| compound | system | functional | remark | E_act vs. separately adsorbed reactants [eV] |
|---|---|---|---|---|
| conversion of adsorbed CH3C(O)2CHC(CH2)O and adsorbed oxygen into adsorbed CH3C(O)2CHC(CH)O and adsorbed OH on Rh(100) | - | RPBE//rev-vdW-DF2 | - | 1.38 |
| the reaction NiCp(NO)* + H* → Ni(NO)* + CpH* on Al/Ni-terminated NiAl(110) precovered with 10.7 H per nm² | 0.94 nm² cell | rev-vdW-DF2 | this method missed its lab check on clean surfaces' barriers; the layer rearranges into a higher form than its reference, and a lower one may exist; the path's real top is probably higher; the barrier may be too low, as DFT didn't follow the whole path; a lower path may have been missed; only an estimate, as no saddle converged | 2.09 |